compound, symmetry, system, theory, remark, result
titanium monosilicide, "Pnma, #62", "Nᵢ, in 1 bar NH₃ + 1 bar H₂, provided no compound precipitates", r2SCAN, not checked against measurements, "log₁₀ ceq (dissolved N atoms per host atom, T = 100 °C) -15.0; log₁₀ ceq (dissolved N atoms per host atom, T = 400 °C) -7.7; log₁₀ ceq (dissolved N atoms per host atom, T = 800 °C) -4.1"
molybdenum, "Im-3m, #229", "one nitrogen atom captured by a single vacancy, equilibrium vacancies, 1 bar NH₃ + 1 bar H₂, compound formation excluded", r²SCAN+rVV10 on rescaled r²SCAN geometries, not checked against measurements, "log₁₀ ceq (dissolved N atoms per host atom, T = 100 °C) -29.2; log₁₀ ceq (dissolved N atoms per host atom, T = 400 °C) -15.3; log₁₀ ceq (dissolved N atoms per host atom, T = 800 °C) -8.6"
rhodium aluminide, "Pm-3m, #221", "Nᵢ, p(N₂) = 1 bar, compound formation neglected", RPBE on rescaled r²SCAN geometries, not checked against measurements, "log₁₀ ceq (dissolved N atoms per host atom, T = 100 °C) -45.4; log₁₀ ceq (dissolved N atoms per host atom, T = 400 °C) -26.9; log₁₀ ceq (dissolved N atoms per host atom, T = 800 °C) -18.3"
platinum, "Fm-3m, #225", "Nᵢ, p(N₂) = 1 bar, compound formation neglected", PBEsol on rescaled r²SCAN geometries, "the same calculation in r2SCAN missed its lab check on heats of solution; run without spin, though r2SCAN would give the crystal moments", "log₁₀ ceq (dissolved N atoms per host atom, T = 100 °C) -31.7; log₁₀ ceq (dissolved N atoms per host atom, T = 400 °C) -19.5; log₁₀ ceq (dissolved N atoms per host atom, T = 800 °C) -13.9"
zirconium, "P6₃/mmc, #194", "one nitrogen atom captured by a single vacancy, vacancies in thermal equilibrium, N₂ partial pressure of 1 bar, neglecting compound formation", RPBE on rescaled r²SCAN geometries, "not checked against measurements; a site further from the vacancy may bind it more; beyond the dilute limit, so only a formal value", "log₁₀ ceq (dissolved N atoms per host atom, T = 100 °C) 7.9; log₁₀ ceq (dissolved N atoms per host atom, T = 400 °C) 2.8; log₁₀ ceq (dissolved N atoms per host atom, T = 800 °C) 0.5"
wolfram, "Im-3m, #229", "one nitrogen atom captured by a single vacancy, equilibrium vacancies, 1 bar NH₃ + 1 bar H₂, compound formation excluded", r²SCAN+rVV10 on rescaled r²SCAN geometries, not checked against measurements, "log₁₀ ceq (dissolved N atoms per host atom, T = 100 °C) -39.6; log₁₀ ceq (dissolved N atoms per host atom, T = 400 °C) -21.1; log₁₀ ceq (dissolved N atoms per host atom, T = 800 °C) -12.3"
hafnium metal, "P6₃/mmc, #194", "Nᵢ, in 1 bar NH₃ + 1 bar H₂, provided no compound precipitates", PBEsol on rescaled r²SCAN geometries, "the same calculation in r2SCAN missed its lab check on heats of solution; beyond the dilute limit, so only a formal value", "log₁₀ ceq (dissolved N atoms per host atom, T = 100 °C) 44.8; log₁₀ ceq (dissolved N atoms per host atom, T = 400 °C) 25.4; log₁₀ ceq (dissolved N atoms per host atom, T = 800 °C) 16.6"
NiAl, Pm-3m, "interstitial N, under 1 bar of N2, if no compound forms", PBEsol on rescaled r²SCAN geometries, not checked against measurements, "log₁₀ ceq (dissolved N atoms per host atom, T = 100 °C) -21.7; log₁₀ ceq (dissolved N atoms per host atom, T = 400 °C) -13.9; log₁₀ ceq (dissolved N atoms per host atom, T = 800 °C) -10.2"
nickel, "Fm-3m, #225", "one nitrogen atom captured by a single vacancy, ferromagnetic state, vacancies in thermal equilibrium, NH₃ and H₂ partial pressures both 1 bar, provided no compound forms", RPBE, not checked against measurements, "log₁₀ ceq (dissolved N atoms per host atom, T = 100 °C) -33.0; log₁₀ ceq (dissolved N atoms per host atom, T = 400 °C) -17.4; log₁₀ ceq (dissolved N atoms per host atom, T = 800 °C) -10.0"
TiAl, P4/mmm, "interstitial N, under 1 bar of N2, if no compound forms", RPBE on rescaled r²SCAN geometries, "not checked against measurements; run without spin, though r2SCAN would give the crystal moments; beyond the dilute limit, so only a formal value", "log₁₀ ceq (dissolved N atoms per host atom, T = 100 °C) 17.8; log₁₀ ceq (dissolved N atoms per host atom, T = 400 °C) 7.8; log₁₀ ceq (dissolved N atoms per host atom, T = 800 °C) 3.1"
cobalt metal, "Fm-3m, #225", "one nitrogen atom captured by a single vacancy, ferromagnetic state, vacancies in thermodynamic equilibrium, N₂ pressure of 1 bar, provided no compound precipitates", RPBE, not checked against measurements, "log₁₀ ceq (dissolved N atoms per host atom, T = 100 °C) -30.7; log₁₀ ceq (dissolved N atoms per host atom, T = 400 °C) -18.7; log₁₀ ceq (dissolved N atoms per host atom, T = 800 °C) -13.0"
Cu, Fm-3m, "N trapped at a vacancy, vacancies in equilibrium, under 1 bar of N2, if no compound forms", r²SCAN+rVV10 on rescaled r²SCAN geometries, not checked against measurements, "log₁₀ ceq (dissolved N atoms per host atom, T = 100 °C) -40.8; log₁₀ ceq (dissolved N atoms per host atom, T = 400 °C) -24.2; log₁₀ ceq (dissolved N atoms per host atom, T = 800 °C) -16.4"
aluminium, "Fm-3m, #225", "one nitrogen atom captured by a single vacancy, vacancies in thermal equilibrium, N₂ partial pressure of 1 bar, neglecting compound formation", r2SCAN, not checked against measurements; a site further from the vacancy may bind it more, "log₁₀ ceq (dissolved N atoms per host atom, T = 100 °C) -2.8; log₁₀ ceq (dissolved N atoms per host atom, T = 400 °C) -3.0; log₁₀ ceq (dissolved N atoms per host atom, T = 800 °C) -3.0"
titanium trialuminide, "I4/mmm, #139", "Nᵢ, p(N₂) = 1 bar, compound formation neglected", RPBE on rescaled r²SCAN geometries, not checked against measurements, "log₁₀ ceq (dissolved N atoms per host atom, T = 800 °C) -2.8"
platinum dialuminide, "Fm-3m, #225", "Nᵢ, in 1 bar NH₃ + 1 bar H₂, provided no compound precipitates", r2SCAN, "not checked against measurements; a lower, broken-up form of the interstitial isn't counted", "log₁₀ ceq (dissolved N atoms per host atom, T = 100 °C) -23.5; log₁₀ ceq (dissolved N atoms per host atom, T = 400 °C) -12.2; log₁₀ ceq (dissolved N atoms per host atom, T = 800 °C) -6.8"
gold dialuminide, "Fm-3m, #225", "Nᵢ, p(N₂) = 1 bar, compound formation neglected", PBEsol on rescaled r²SCAN geometries, not checked against measurements, "log₁₀ ceq (dissolved N atoms per host atom, T = 100 °C) -21.1; log₁₀ ceq (dissolved N atoms per host atom, T = 400 °C) -13.3; log₁₀ ceq (dissolved N atoms per host atom, T = 800 °C) -9.5"